Calculations on a pair made of vanadium on the Si site and As on the Si site in 4H-silicon carbide [P6₃mc, no. 186] (4H polytype, charge 0, spin 1, on the hexagonal site of Si and the quasi-cubic site of Si, about Cs symmetry, nucleus: Si with 4 C at 1.84 to 1.90 Å, 3.09 Å from the atom with the most spin, mean of 2 alike) with HSE06 hybrid DFT (remark: the isotropic part lacks core polarization) yield an isotropic hyperfine constant a(²⁹Si) of -14.4 MHz and an anisotropic ²⁹Si hyperfine constant b (A∥ = a + 2b) of -0.84 MHz.
With PBEsol on HSE06 geometries, we obtain for a pair made of a substitutional Zn impurity and a substitutional Se impurity in c-silicon (charge +1, spin 1/2, about Cs symmetry, nucleus: Si with 4 Si at 2.36 to 2.37 Å, 3.82 Å from the atom with the most spin, mean of 2 alike) (remark: probably depends on the cell's size; the isotropic part lacks core polarization) an isotropic hyperfine constant a(²⁹Si) of -6.23 MHz and an anisotropic ²⁹Si hyperfine constant b (A∥ = a + 2b) of -3.27 MHz.
Calculations on Re on the Si site in zinc-blende SiGe (an ordered alloy, charge 0, spin 1/2, about D2d symmetry, nucleus: Si with 4 Ge at 2.40 to 2.41 Å, 3.94 Å from the atom with the most spin, mean of 4 alike) with DD-PBE0 on HSE06 geometries (remark: the isotropic part lacks core polarization) yield an isotropic hyperfine constant a(²⁹Si) of 6.73 MHz and an anisotropic ²⁹Si hyperfine constant b (A∥ = a + 2b) of 0.30 MHz.
With DD-PBE0 on HSE06 geometries, we obtain for Tc on Si's site in β-Si3N4 [P63/m] (charge -2, spin 1/2, about C1 symmetry, nucleus: Si with 4 N at 1.64 to 1.77 Å, 3.03 Å from the atom with the most spin) (remark: the isotropic part lacks core polarization) an isotropic hyperfine constant a(²⁹Si) of -13.6 MHz and an anisotropic ²⁹Si hyperfine constant b (A∥ = a + 2b) of -1.16 MHz.
With DD-PBE0 on HSE06 geometries, we obtain for a pair made of Hf on the Si site and Ge on the Si site in alpha-quartz silica [P3₂21, no. 154] (charge -1, spin 1/2, about C1 symmetry, nucleus: Si with 4 O at 1.59 to 1.63 Å, 3.08 Å from the atom with the most spin) (remark: a lower, rearranged state exists; the isotropic part lacks core polarization) an isotropic hyperfine constant a(²⁹Si) of -8.39 MHz and an anisotropic ²⁹Si hyperfine constant b (A∥ = a + 2b) of -0.75 MHz.
With HSE06 hybrid DFT, we obtain for Al on Si's site next to P on Si's site in Si2N2O [Cmc21] (charge -1, spin 1/2, about C1 symmetry, nucleus: Si with 1 O at 1.62 Å and 3 N at 1.71 to 1.73 Å, 2.98 Å from the atom with the most spin) (remark: this charge is never the stable one; the isotropic part lacks core polarization) an isotropic hyperfine constant a(²⁹Si) of -16.9 MHz and an anisotropic ²⁹Si hyperfine constant b (A∥ = a + 2b) of -1.28 MHz.
With PBEsol on HSE06 geometries, we obtain for a pair made of Si on the B site and O on the N site in h-boron nitride (at the measured lattice, charge -1, spin 1/2, about C1 symmetry, nucleus: Si with 2 N at 1.76 to 1.78 Å, part of the defect and with the most spin) (remark: this charge is never the stable one; the isotropic part lacks core polarization) an isotropic hyperfine constant a(²⁹Si) of -192 MHz and an anisotropic ²⁹Si hyperfine constant b (A∥ = a + 2b) of -62.1 MHz.
With HSE06 hybrid DFT, we obtain for a pair made of P on the Si site and F on the O site in zirconium silicate [I4₁/amd, no. 141] (charge +1, spin 1/2, about Cs symmetry, nucleus: Si with 4 O at 1.63 to 1.65 Å, 2.72 Å from the atom with the most spin) (remark: this charge is never the stable one; the isotropic part lacks core polarization) an isotropic hyperfine constant a(²⁹Si) of 16.4 MHz and an anisotropic ²⁹Si hyperfine constant b (A∥ = a + 2b) of -0.99 MHz.
With DD-PBE0 on HSE06 geometries, we obtain for Si on the Al site in theta-alumina (charge 0, spin 1/2, on the Al site with 4 O at a mean 1.77 Å, about C1 symmetry, nucleus: Si with 4 O at 1.69 to 1.75 Å, part of the defect and with the most spin) (remark: this charge is never the stable one; the isotropic part lacks core polarization) an isotropic hyperfine constant a(²⁹Si) of -632 MHz and an anisotropic ²⁹Si hyperfine constant b (A∥ = a + 2b) of -36.5 MHz.
Calculations on a pair made of a vacancy on the Si sublattice and Ti on the Hf site in hafnium silicate [I4₁/amd, no. 141] (charge -3, spin 1/2, about Cs symmetry, nucleus: Si with 4 O at 1.62 to 1.63 Å, 3.72 Å from the atom with the most spin) with r²SCAN on HSE06 geometries (remark: the isotropic part lacks core polarization) yield an isotropic hyperfine constant a(²⁹Si) of -28.9 MHz and an anisotropic ²⁹Si hyperfine constant b (A∥ = a + 2b) of -3.09 MHz.